First-principles data

When the reaction O-H* + AlMe3 → O-AlMe2* + CH4 (first ligand exchange) on α-cristobalite SiO2(101) with 2.4 OSiMe3 and 2.4 OH per nm² (1.63 nm² cell) is calculated with HSE06-D3(BJ)//r2SCAN+rVV10 with a CCSD(T) cluster correction (remark: not checked against measurements), the reactant adsorption energy (negative if bound) is -0.99 eV, the E_rxn (non-interacting reactants to non-interacting products) is -2.26 eV and the reaction energy ΔEr before product desorption, referenced to the separated reactants is -2.04 eV.
We ran rev-vdW-DF2//r2SCAN+rVV10 on the reaction Al(CH3COO)2* + F* → Al vacancy + AlF(CH3COO)2(g) at a top Al atom (originally bonded to 3 O and 3 F) on α-Al₂O₃(0001) slab with a fluorinated surface holding 15.3 F per nm² (surface unit cell of 1.37 nm²) (remark: not checked against measurements) and found that its ΔE_des of the etch product is 2.40 eV.
When an H atom (neighbours Zn at 1.63 Å (which has 2 O), Ga at 1.77 Å (4 O); nearest O at 2.38 and 2.54 Å) at an O vacancy with one H 2.1 Å away (charge 0; as H on metal; the missing O was bonded to 1 In, 1 Ga and 2 Zn; the metals nearest to the vacant site are Zn at 1.6 Å, Zn at 1.9 Å, In at 2.2 Å, Ga at 3.0 Å and Ga at 3.5 Å) in amorphous In-Ga-Zn-O (In:Ga:Zn = 1:1:2) is calculated with LAK on r2SCAN geometries (remark: not checked against measurements; a learned potential made the glass; it may ionize in a larger cell; this form is never the stable one in HSE06), the ¹H isotropic hyperfine coupling constant is 81.3 MHz, the smallest-magnitude principal value of the ¹H hyperfine tensor is 78.3 MHz, the A_mid(¹H) (hyperfine principal value of intermediate magnitude) is 78.6 MHz and the ¹H hyperfine coupling tensor principal component (largest in magnitude) is 87.0 MHz.
We ran RPBE on PdSi (palladium monosilicide) (#62) (MnP-type, b < a < c, uniaxial tension along [100], all other stress components relaxed) (remark: the same calculation in r2SCAN missed its lab check; in r2SCAN an instability sets in before the peak) and found that its ideal strength in tension (first peak of the true stress vs. strain curve) is 12.8 GPa.
We ran r2SCAN + Landauer transport on Ru substituting for Al at the Σ3 (111)[1-10] symmetric tilt grain boundary in CsCl-type NiAl (7.04 solute atoms per nm²) (remark: this method missed its lab check on pure metals' clean boundaries; may not be converged) and found that its added area-specific resistance vs. the undoped boundary is -0.066 fΩ m², its specific resistance (resistance × area) is 0.634 fΩ m², its average reflection probability R is 40.6 % and its area-normalized Landauer conductance is 0.6415 ×10¹⁵ S/m².
When an O atom (bonded to S) of intact adsorbed SO2 on Ru(0001), with a full layer of H in fcc hollows (coverage 0.99 per nm²) is calculated with RPBE ΔSCF on r2SCAN+rVV10 geometries (remark: a bond of the surface opens), the O 1s BE (vs. EF, one-point calibration to experiment) is 530.08 eV.
When SiCl₂OH* dissociation to SiCl₂* + OH* on Mo₅Si₃(110)-Si is calculated with optB88-vdW//rev-vdW-DF2 (remark: not checked against measurements), the reaction energy with each species adsorbed separately is 0.04 eV.
When CH₃-precovered (7.1 nm⁻²), Al-terminated Al₃Ti(110) with adsorbed TiCl₄ (1.4 nm² surface supercell) is calculated with rev-vdW-DF2 (remark: the layer has a lower arrangement that the search missed; the layer is metastable; a rough estimate, and no saddle), the energy barrier for the molecule to penetrate the adlayer, relative to the gas phase is 0.60 eV.
When an H atom (of a hydroxyl; nearest O at 0.987 and 1.84 Å; its O has Ga at 2.02 Å (which has 6 O), Zn at 2.08 Å (4 O)) at interstitial H (charge +1; as a hydroxyl; nearest metals Zn at 2.3 Å, Ga at 2.5 Å, Ga at 2.6 Å, In at 2.6 Å and In at 2.9 Å) in amorphous In-Ga-Zn oxide (In:Ga:Zn = 2:1:3) is calculated with r2SCAN (remark: such values missed their lab check, which had only other elements; a learned potential made the glass), the quadrupolar coupling C_Q(²H) is 0.226 MHz and the EFG asymmetry parameter η is 0.03.
When the gas-phase abstraction Sc(Me-amd)Cp2 + H → Sc(CH3NC(CH3)NCH2)Cp2 + H2 (Me-amd: N,N'-dimethylacetamidinate) is calculated with PBE0-D3(BJ)//ωB97X-D3(BJ) (remark: the same calculation in ωB97M-V missed its lab check on activation energies), the ΔH‡(298 K) relative to separated reactants on the doublet surface is -7.8 kJ/mol.
We ran r2SCAN molecular dynamics on one impact of a neutral 25 eV Ar atom on hydroxylated monoclinic HfO2(-111), with 2.3 terminal OH and 2.3 bridging OH per nm², after adding 3.1 HF per nm² (incident along the normal, on a line that passes 0.31 Å from Hf 2.1 Å below the top and 1.68 Å from O 1.6 Å below the top, slab at 0 K, depths below the host's highest atom, negative above it) (remark: one trajectory, not a mean) and found that its Ek(projectile) at t = 1.2 fs is 25.03 eV, its Ek(projectile) at t = 7.1 fs is 25.07 eV, its Ek(projectile) at t = 13 fs is 25.05 eV, its Ek(projectile) at t = 18.9 fs is 24.27 eV, its Ek(projectile) at t = 26.1 fs is 13.10 eV and its Ek(projectile) at t = 30.1 fs is 1.23 eV.
When hydrogen interstitial (H_i) in a-In-Hf-Zn-O with In:Hf:Zn = 3:1:2 is calculated with HISS (remark: a learned potential made the glass; not checked against measurements; some of its traps are shallow in r2SCAN, and may ionise in a larger cell), the spread (1σ) of the +1/-1 defect transition level over sites is 0.26 eV and the σ[ε(+1/-1)] over sites, any downhill hops included for each charge state is 0.25 eV.
We ran HSE06 on interstitial O atom in the vicinity of the a-HfO₂/a-Al₂O₃ interface (d = 5.5 Å from interface 1 into a-Al₂O₃, first shell: 1 Al / 1 O (charge +1), 3 Al (charge -2)) (remark: one site in one model; not converged with the cell's size; this method missed its lab check) and found that its defect level (0/-2) above EV of a-HfO₂ is 1.72 eV, its separation between the amorphous HfO₂ conduction-band edge and the 0/-2 trap level, EC − Et is 3.83 eV, its defect level (0/-2) above EV of a-Al₂O₃ is 1.66 eV and its separation between the amorphous Al₂O₃ conduction-band edge and the 0/-2 trap level, EC − Et is 3.77 eV.
We ran PBEsol on r2SCAN+rVV10 geometries on (001)-oriented polar orthorhombic ZrO₂ (space group Pca2_1) between short-circuited titanium-terminated TiN(111) electrodes (8 cation planes thick, rock-salt TiN strained to fit the film, abrupt single-domain model, polarization counted from cubic fluorite, with 1 O added for each outermost cation at its top interface, polarized away from the top interface) (remark: not checked against measurements; a band edge is near the Fermi level in r2SCAN+rVV10, so carriers may spill into the film in the reference capacitor; electrons in the film probably pin an interface's barrier in the reference capacitor) and found that its change in conduction band offset at the top electrode relative to the stoichiometric interface is 0.42 eV.
We ran r2SCAN on an O atom (neighbours In at 2.11 Å (which has 5 O), Zn at 2.13 Å (5 O), In at 2.16 Å (5 O), In at 2.23 Å (6 O); 3.18 Å from the defect) at an O vacancy holding one H (charge 0; as H on metal; the missing O was bonded to 1 In, 2 Ga and 1 Zn; nearest metals Ga at 1.8 Å, In at 1.9 Å, Zn at 2.6 Å, Ga at 2.6 Å and In at 3.6 Å) in amorphous In-Ga-Zn-O (In:Ga:Zn = 1:2:1) (remark: a learned potential made the glass; this form is never the stable one in HSE06) and found that its s contribution to the local spin moment in the PAW sphere is 0.003 electrons and its atomic p spin population (PAW sphere) is 0.051 electrons.
When a polar orthorhombic Hf₀.₅Zr₀.₅O₂(111) thin film (space group Pca2_1) with rhodium (111) top and bottom electrodes shorted together (6 cation planes thick, ordered alloy, fcc Rh strained to fit the film, abrupt single-domain model, polarization counted from cubic fluorite, polarized from bottom to top, with one O vacancy just under cation plane 3 from the bottom (by its place in the cubic fluorite), on a site that is threefold in the bulk, one per 45 Å², neutral cell, planes counted from the interface that the polarization points away from) is calculated with r2SCAN+rVV10 (remark: not checked against measurements; the defect may be spread over several sites), the out-of-plane polar off-centering of cations relative to anions in cation plane 1 is -0.18 Å, the out-of-plane polar off-centering of cations relative to anions in cation plane 2 is -0.15 Å, the out-of-plane polar off-centering of cations relative to anions in cation plane 3 is 0.16 Å, the out-of-plane polar off-centering of cations relative to anions in cation plane 4 is 0.17 Å, the out-of-plane polar off-centering of cations relative to anions in cation plane 5 is 0.19 Å and the out-of-plane polar off-centering of cations relative to anions in cation plane 6 is 0.25 Å.
When an In atom (bonded to 6 O; 3.37 Å from the defect) at an O vacancy holding one H (charge -1; as H on metal; the missing O was bonded to 3 In; nearest metals In at 1.4 Å, In at 2.2 Å, In at 2.6 Å, In at 3.6 Å and Ga at 3.8 Å) in amorphous In-Ga-Zn-O (In:Ga:Zn = 4:1:1) is calculated with r2SCAN (remark: such values missed their lab check, which had only other elements; a learned potential made the glass; metals trap two of the electrons, and in HSE06 such forms are almost never as stable as charge +1; includes a lasting rearrangement of the glass), the QCC C_Q for In-115 is -160 MHz and the EFG asymmetry parameter η is 0.72.
When the reaction Hf(NH3)Cp2Cl2* → HfCp2Cl2* + NH3* on Hf/N-terminated HfN(100) is calculated with rev-vdW-DF2 (remark: this method puts whole depositions too far uphill), the reaction energy with each species adsorbed separately is -0.96 eV.
When Ca on Ga's site next to a vacancy of O in beta-Ga2O3 (C2/m) (on the O site with 3 Ga neighbours at a mean 1.91 Å and the Ga site with 6 O neighbours at a mean 2.00 Å, net spin 0 μB at charge +1 and 1 μB at charge 0) is calculated with HISS + one-dimensional multiphonon theory with HSE06 coupling (remark: one charge is never the lowest (negative U); one vibration describes it poorly; from an extrapolated curve; other routes probably dominate; such values missed their lab check badly, and real capture can be far faster), the electron-capture cross section of the +1 charge state at 300 K, direct multiphonon process is 1e-15 cm².
We ran HSE06 on r2SCAN geometries on cubic SrTiO₃ (Pm-3m) with a 12.5% Si fraction on the Ti sublattice (2.1×10²¹ cm⁻³) (non-SOC calculation, ordered array of neutral impurities, host at its undoped r2SCAN lattice constants) (remark: this method missed its lab check) and found that its calculated shift in bandgap energy from the undoped to the doped crystal (host-like band edges) is -0.066 eV.
We ran r2SCAN on interstitial Cl in amorphous Ga-Zn oxide (Ga:Zn = 2:1) (charge -1, as a chloride ion, with Cl bonded to Zn at 2.25 Å, Ga at 2.55 Å) (remark: a learned potential made the glass) and found that its highest harmonic LVM wavenumber of the defect in a rigid host is 291 1/cm and its net Bader charge of that chlorine atom is -0.67 e.
We ran PBEsol on the [12̄10]-oriented step edge, as found on vicinal surfaces inclined toward (101̄0), on the (101̄1) face of Co (cobalt) (#194) (vicinal surface: (202̄1), unreconstructed, step height: one layer, terrace width: 8.0 Å, terrace termination: short d12, edge termination: lowest PBEsol energy, min. CN: 8 (Co), reported site: Co with CN 10, r_cut = 2.92 Å) and found that its displacement Δz from the ideal bulk site along the outward normal of the vicinal surface is 0.04 Å, its average change from bulk in the lengths of bonds to neighboring atoms is -0.1 %, its centre of gravity of the occupied d states referenced to the Fermi energy is -2.10 eV and its atomic magnetic moment is 1.66 μB.
We ran ωB97M-V//ωB97X-D3(BJ) on MoCl₅(py) → MoCl₅ + py in the gas phase (py: pyridine) (remark: not checked against measurements) and found that its energy required to break the bond at T = 0 K is 1.11 eV.
We ran DD-PBE0 on HSE06 geometries on B on Al's site next to Zr on Al's site in wurtzite AlN (P63mc) (charge -1, spin 1, about Cs symmetry, nucleus: Al with 4 N at 1.83 to 1.92 Å, 3.45 Å from the atom with the most spin, mean of 2 alike) (remark: sensitive to the k-mesh; the isotropic part lacks core polarization) and found that its a_iso(²⁷Al) is 10.8 MHz and its ²⁷Al dipolar hyperfine coupling b (A∥ = a_iso + 2b) is 0.63 MHz.